Within r2SCAN+U, NbVO4 in C2/m, monoclinic is found to have an elastic constant (C44) of 42.7 GPa, an elastic constant (C55) of 46.6 GPa, an elastic constant (C66) of 49.9 GPa, an elastic constant (C15) of -3.6 GPa, an elastic constant (C25) of -2.8 GPa and an elastic constant (C35) of 8.6 GPa. Within r²SCAN, La3Si5 in P-62c, hexagonal is found to have an elastic constant (C11) of 141 GPa, an elastic constant (C12) of 27.7 GPa, an elastic constant (C13) of 53.4 GPa, an elastic constant (C33) of 144 GPa and an elastic constant (C44) of 62.0 GPa. Within r2SCAN+rVV10, BaLaCuTe3 in Cmcm is found to have an elastic constant (C44) of 1.7 GPa, an elastic constant (C55) of 22.6 GPa and an elastic constant (C66) of 31.7 GPa. Within r2SCAN+rVV10, AgCSO3F3 in R-3, rhombohedral is found to have an elastic constant (C15) of 0.3 GPa. Within r2SCAN+rVV10, SrLa3Te4 in Cmmm, orthorhombic is found to have an elastic constant (C11) of 89.2 GPa, an elastic constant (C12) of 11.7 GPa, an elastic constant (C13) of 61.7 GPa, an elastic constant (C22) of 139 GPa, an elastic constant (C23) of 11.3 GPa and an elastic constant (C33) of 89.1 GPa. Sn2TeS6 in P-31m, trigonal was studied in r2SCAN+rVV10, where its elastic constant (C11) equals 114 GPa, its elastic constant (C12) equals 36.6 GPa, its elastic constant (C13) equals 11.2 GPa, its elastic constant (C33) equals 27.4 GPa, its elastic constant (C44) equals 8.5 GPa and its elastic constant (C15) equals 3.6 GPa. Fe-langasite Ba3Fe3NbSi2O14 was studied in r2SCAN+U, where its elastic constant (C11) equals 129 GPa, its elastic constant (C12) equals 62.2 GPa, its elastic constant (C13) equals 70.9 GPa, its elastic constant (C33) equals 163 GPa, its elastic constant (C44) equals 48.9 GPa and its elastic constant (C14) equals 7.3 GPa. Within r2SCAN+rVV10, Y2TeSe2 in Immm, orthorhombic is found to have an elastic constant (C44) of 10.7 GPa, an elastic constant (C55) of 36.0 GPa and an elastic constant (C66) of 24.1 GPa. DyCo2B2 in I4/mmm, tetragonal was studied in r²SCAN, where its elastic constant (C11) equals 360 GPa, its elastic constant (C12) equals 107 GPa, its elastic constant (C13) equals 80.3 GPa, its elastic constant (C33) equals 213 GPa, its elastic constant (C44) equals 104 GPa and its elastic constant (C66) equals 167 GPa. CrSnIrO6 in P4_2nm, tetragonal was studied in r2SCAN+U, where its elastic constant (C11) equals 281 GPa, its elastic constant (C12) equals 202 GPa, its elastic constant (C13) equals 161 GPa, its elastic constant (C33) equals 480 GPa, its elastic constant (C44) equals 115 GPa and its elastic constant (C66) equals 213 GPa. TiIr2 in Cmmm, orthorhombic was studied in r²SCAN, where its elastic constant (C11) equals 443 GPa, its elastic constant (C12) equals 207 GPa, its elastic constant (C13) equals 223 GPa, its elastic constant (C22) equals 440 GPa, its elastic constant (C23) equals 207 GPa and its elastic constant (C33) equals 431 GPa. C12H12F12 in P-1 was studied in r2SCAN+rVV10, where its elastic constant (C24) equals 0.5 GPa, its elastic constant (C25) equals 1.7 GPa, its elastic constant (C26) equals 1.2 GPa, its elastic constant (C34) equals 5.3 GPa, its elastic constant (C35) equals 1.9 GPa and its elastic constant (C36) equals 6.6 GPa.